Calculated properties

[r²SCAN+SOC] Zr4Ti2NbN7 (R-3m), C substituting for N (site 3 of 4), 14.3% C: density of states within about 0.4 eV of the Fermi level = 0.360 states/eV per atom
[SOGGA11] Y₃NiGa₃Si₂ (yttrium nickel gallium silicide) (P31m), neutral Y vacancy, cell size N_atoms = 27: density of states within about 0.4 eV of the Fermi level = 0.405 states/eV per atom
[r2SCAN meta-GGA] Sc-Rh-Ga compound ScRhGa₅ (P4/mmm), substitutional Au impurity at the Rh site, substituted fraction x = 1/4: density of states within about 0.4 eV of the Fermi level = 0.293 states/eV per atom
[r2SCAN meta-GGA] Sc₂Pt₄AlSi₃ (scandium platinum aluminum silicide) (P4̄m2): density of states within about 0.4 eV of the Fermi level = 0.488 states/eV per atom
[r²SCAN+SOC] Hf₂NbS₃Te₃ (P3m1), substitutional Bi impurity at the Nb site, substituted fraction x = 1/4: density of states within about 0.4 eV of the Fermi level = 0.328 states/eV per atom
[r2SCAN meta-GGA] Mg-Ti-Rh compound MgTi₂Rh₃ (P4/mmm), neutral Rh vacancy (next to 4 Mg, 6 Rh and 4 Ti), cell size N_atoms = 24: density of states within about 0.4 eV of the Fermi level = 0.721 states/eV per atom
[HSE06 hybrid DFT] Ta2NbCN2 (Cm), W substituting for Ta (site 2 of 4), 1 in 12: density of states within about 0.4 eV of the Fermi level = 0.314 states/eV per atom
[r²SCAN+SOC] La₂Ni₂GeAs (P6̄m2), neutral Ge interstitial, cell size N_atoms = 24: density of states within about 0.4 eV of the Fermi level = 0.527 states/eV per atom
[TM] Zr₅Si₃ (zirconium silicide) (Fmmm): density of states within about 0.4 eV of the Fermi level = 0.948 states/eV per atom
[BEEF-vdW] Sc6IrCo5 (C2/m): density of states within about 0.4 eV of the Fermi level = 0.468 states/eV per atom, spin polarisation near the Fermi level = 15.53 %
[r2SCAN meta-GGA] fcc Zr: density of states within about 0.4 eV of the Fermi level = 1.400 states/eV per atom
[DFT (PBEsol)] Zr₂Ir₂CoNiAl₂ (P4̄m2): density of states within about 0.4 eV of the Fermi level = 0.568 states/eV per atom, spin polarisation near the Fermi level = 11.97 %, largest spin moment on one atom = 1.049 μB